[r2SCAN] AlCa3GaGe2 (space group Imm2, #44): Ga 4s PDOS per atom integrated over occupied states = 1.2, occupied Ga 4s band centre relative to E_F = -7.05 eV, Ga 4p PDOS per atom integrated over occupied states = 2.7, occupied Ga 4p band centre relative to E_F = -2.86 eV, Al 3p PDOS per atom integrated over occupied states = 2.5, occupied Al 3p band centre relative to E_F = -3.08 eV
[r2SCAN] AgBaCu5P2 (space group P4/mmm, #123): g(E_F) = 0.21 per eV per atom
[r2SCAN+U] Ce4NbO10 (space group R-3m, #166): unscreened Drude plasma frequency ħω_p = 0.67 eV, lowest plasmon frequency = 14.60 eV, solar absorptance of an opaque sample = 79 %, visible transmittance T_vis at a film thickness of 10 nm = 85 %, mean imaginary dielectric constant ε₂ due to interband transitions at wavelengths of 800 to 2500 nm = 0.29
[r2SCAN] Ru3Si2Y (space group P6/mmm, #191): Curie temperature T_C = 124 K, magnetic transition temperature (MFA) = 165 K, T_CW = 165 K, energy width of the spin-wave spectrum = 435 meV
[r2SCAN+rVV10] PdRb2S4V (space group Fddd, #70): S 3p PDOS per atom integrated over occupied states = 4.7, occupied S 3p band centre relative to E_F = -3.01 eV
[r2SCAN+U+rVV10 shifted to the HSE06 gap] K3CaMn2Br9 (space group P-3m1): threshold energy for direct absorption of 1 per micrometer = 4.97 eV, theoretical optical absorption onset relative to E_g = 0.13 eV, threshold energy for direct absorption of 10 per micrometer = 5.06 eV, direct optical absorption coefficient α at λ = 589 nm = 0.00 per μm, limiting efficiency of a 0.5-micrometre-thick solar cell based on the direct absorption spectrum = 0.0 %
[r2SCAN] Ba6Mg11F34 (space group P-1): effective electron mass at 17° to the [1−11] direction = 0.50 m_e, effective electron mass at 14° to the [10−1] direction = 0.52 m_e, effective electron mass at 14° to the [011] direction = 0.55 m_e
[r2SCAN+rVV10] K3NaPa2Te6 (space group C2/m): average electron effective mass = 18.00 m_e
[r2SCAN] AlCSc2Ti (space group P4/mmm, #123): stiffness coefficient c11 = 266 GPa, stiffness coefficient c12 = 32.3 GPa, stiffness coefficient c13 = 51.7 GPa, stiffness coefficient c33 = 288 GPa, stiffness coefficient c44 = 98.8 GPa, stiffness coefficient c66 = 79.6 GPa
[r2SCAN] Ni3Pt4Sb (space group I4/mmm, #139): Ni 3d PDOS at E_F (states/eV/Ni atom) = 1.35, Pt 5d PDOS at E_F (states/eV/Pt atom) = 0.60, Sb 5s PDOS at E_F (states/eV/Sb atom) = 0.050, Sb 5p PDOS at E_F (states/eV/Sb atom) = 0.22
[HSE06] GeNaO5Os (space group C2/c, #15): theoretical E_g (direct) = 2.37 eV
[r2SCAN] GeInPd2Sr (space group P4/nmm, #129): worst-axis resistivity scaling figure of merit ρ_0 × λ = 21.7 ×10⁻¹⁶ Ω m²